Crystal & Case & Method & Remark & ΔE_a,app (covered − clean), with gas-phase reference states [eV] \\
\hline
SiH3Cl* dissociation to SiH2Cl* + H* on the (112) face of Si-terminated tetragonal MoSi2 carrying 4.0 N(CH3)2 per nm² & 1.24 nm² cell & rev-vdW-DF2 & this method missed its lab check on clean surfaces' barriers; it binds differently on the clean surface & 0.43 \\
H2(ads) → 2 H(ads) on the Ru(0001) surface with a preadsorbed MeCp coverage of 2.5 nm⁻² & 1.59 nm² cell & r²SCAN+rVV10//rev-vdW-DF2 & the same calculation in rev-vdW-DF2 missed its lab check on clean surfaces' barriers; the clean surface's cell may differ in width & 0.14 \\
reaction Co(CO)3(NO)* → Co(CO)3* + NO* on Al/Co-terminated CoAl(110) precovered with 3.3 C2H5 per nm² & 0.91 nm² cell & r²SCAN+rVV10//rev-vdW-DF2 & the same calculation in rev-vdW-DF2 missed its lab check on clean surfaces' barriers; the barrier may be too high, as the path starts above the reactants' lowest state; the energy of spin polarization is rev-vdW-DF2's; the program warned about an electronic state; the slab's lower magnetic state isn't used; the clean surface's value is doubtful & 0.55 \\
reaction H2O* + O* → 2 OH* on Si-terminated Mo3Si(110) precovered with 11.8 O per nm² & 1.35 nm² cell & optB88-vdW//rev-vdW-DF2 & the same calculation in rev-vdW-DF2 missed its lab check on clean surfaces' barriers; the layer has a lower arrangement that the search missed; the surface itself rearranges; the layer rearranges into a higher form than its reference, and a lower one may exist; the top lies below the separated reactants or products & -0.20 \\
the reaction SiH3CH3* → SiH2CH3* + H* on Co/Si-terminated CoSi(100) precovered with 1.9 (Cp) per nm² & 1.56 nm² cell & rev-vdW-DF2 & this method missed its lab check on clean surfaces' barriers; the clean surface's cell may differ in width & -0.06 \\
reaction Si3H8* → SiH3SiH2SiH2* + H* on Si-terminated C54-TiSi2(111) precovered with 3.9 (Cp) per nm² & 1.82 nm² cell & r²SCAN+rVV10//rev-vdW-DF2 & the same calculation in rev-vdW-DF2 missed its lab check on clean surfaces' barriers; the layer has a lower arrangement that the search missed; the barrier may be too high, as the path starts above the reactants' lowest state; the barrier may be too low, as DFT didn't follow the whole path; it binds differently on the clean surface; the clean surface's cell may differ in width & 2.01 \\
surface reaction CH3OH_ads → CH2OH_ads + H_ads on Ir(111) with 2.9 × 10¹⁴ cm⁻² of preadsorbed CH2CHCH2 & 1.03 nm² cell & r²SCAN+rVV10//rev-vdW-DF2 & the same calculation in rev-vdW-DF2 missed its lab check on clean surfaces' barriers; it binds differently on the clean surface & 0.29 \\
dissociation of adsorbed AlH(CH3)2 into adsorbed AlH(CH3) and CH3 on the Al/Rh-terminated RhAl(110) surface bearing 11.9 F atoms per nm² & 1.01 nm² cell & rev-vdW-DF2 & this method missed its lab check on clean surfaces' barriers; the layer has a lower arrangement that the search missed; the surface itself rearranges; may include a further rebuilding of the surface; it binds differently on the clean surface; the clean surface's value is doubtful & -0.69 \\